First-principles data

Compound; Symmetry; Case; Method; Remark; Energy of substitution [eV]
SnTiS3Se; P3m1, #156; antimony substitutional on tin, 1 out of 4; DFT (LDA); -; 1.01
chalcopyrite copper gallium diselenide; -; zinc substitutional on gallium, 1 out of 8; DFT-r2SCAN; doubtful: it includes the strain energy of another functional's geometry; 0.18
Si2CGe; P3m1; Ga substituting for Si (4-fold site), 1 in 18; DFT-PBE; doubtful: it includes the strain energy of another functional's geometry; -0.02
MgHf2N3I; P4/mmm; Cu substituting for Mg, 1 in 4; PET-MAD-S 1.6 (machine-learned potential); -; 2.82
SnSi5C6; P3m1, #156; nitrogen substitutional on carbon (site 6 of 6), 1 out of 24; DFT-PBEsol; -; -1.25
AgMg; P4/mmm, #123; gold substitutional on silver, doped at 1 in 16, biaxially strained by +1.5% in the (001) plane; optB88-vdW; doubtful: it includes the strain energy of another functional's geometry; -0.75
Ru2CoNiAl4; R-3m; Mo substituting for Ru, 1 in 8; DFT-r2SCAN; doubtful: it includes the strain energy of another functional's geometry; 2.57
Bi2Sb2SeSTe4; -; lead substitutional on antimony (site 2 of 2) in a sheet, 1 out of 4; DFT-PBEsol; doubtful: it includes the strain energy of another functional's geometry; 0.16
Ga5InN6; P3m1, #156; oxygen substitutional on nitrogen (site 1 of 6), 1 out of 18; DFT-PBE; doubtful; -1.53
ordered PbTe0.5S0.5; R-3m, #166; chlorine substitutional on sulfur, 1 out of 7; DFT-PBEsol; -; -0.13
Cs5RbCl6; P-3m1; S substituting for Cl (site 3 of 3), 1 in 18; DFT-PBE; doubtful: it includes the strain energy of another functional's geometry; 3.44
SnTiHf2O8; P2, #3; nitrogen substitutional on oxygen (site 4 of 4), 1 out of 32; SevenNet-0 (machine-learned potential); -; 4.56
Mo3WGe4Si4; P4mm, #99; arsenic substitutional on silicon (next to 3 Ge, 3 Mo, 2 Si and 2 W), 1 out of 8; PET-OMAD-S (machine-learned potential); -; 0.80
Al4In4P4Sb3As; R3m, #160; magnesium substitutional on indium (next to 3 P and 1 Sb), 1 out of 8; DFT-PBE; -; -0.06
tantalum; Im-3m, #229; substitutional molybdenum atom, 1 out of 32; DFT-PBE; -; -0.36
Al2NP; R-3m; S substituting for P, 1 in 7; PBE+D3(BJ); doubtful: it includes the strain energy of another functional's geometry; -0.83
gamma-silicon nitride; -; bismuth substitutional on silicon (6-fold site), 1 out of 12; MACE-MPA-0+D3(BJ) (machine-learned potential); -; 8.95
A15 GaNb3; -; tungsten substitutional on niobium, 1 out of 24; DFT-PBE; -; 0.42
GaAlN2; P3m1; Si substituting for Al (site 2 of 3), 1 in 12; DFT-r2SCAN; -; 3.09
YNbB4; Pmmm; Ta substituting for Nb, 1 in 4; DFT-PBEsol; -; 0.06
MgHfB4; Pmmm; Cd substituting for Mg, 1 in 4; DFT-PBE; doubtful: it includes the strain energy of another functional's geometry; 2.39
δ-MoN; P63mc; Ru substituting for Mo (site 2 of 2), 1 in 16; PET-OMat-S (machine-learned potential); -; 2.12
ditantalum silicide; Ibam, #72; arsenic substitutional on silicon, doped at 1 in 8, biaxially strained by -1% in the (100) plane; MACE-MPA-0 (machine-learned potential); -; 0.96
Si4CGe3; Pm; B substituting for C (site 2 of 2), 1 in 4; DFT (LDA); -; -0.99
In3P2Sb; P3m1, #156; tin substitutional on antimony, 1 out of 4; r2SCAN+D3(BJ); doubtful: it includes the strain energy of another functional's geometry; 0.67
4H-silicon carbide; -; boron substitutional on silicon (site 1 of 2), 1 out of 16; DFT-PBE; doubtful: it includes the strain energy of another functional's geometry; 2.36
HfWO5; Pmma; Nb substituting for W, 1 in 4; DFT-PBE; doubtful: it includes the strain energy of another functional's geometry; -0.47
ordered In0.75Ga0.25N; P-43m, #215; hafnium substitutional on indium, 1 out of 12; DFT-PBEsol; doubtful; -3.26
ordered CsCl0.5Br0.5; P4/mmm, #123; selenium substitutional on chlorine, 1 out of 8; DFT-PBEsol; -; 3.28
magnesium germanium nitride; R-3m, #166; oxygen substitutional on nitrogen, 1 out of 14; DFT-r2SCAN; -; -1.09
NbSiC2; P3m1, #156; tantalum substitutional on niobium, 1 out of 9; DFT-PBEsol; -; -0.13
Ge5Si7; P3m1, #156; aluminum substitutional on silicon (site 4 of 7), 1 out of 21; PW91; doubtful: it includes the strain energy of another functional's geometry; 0.37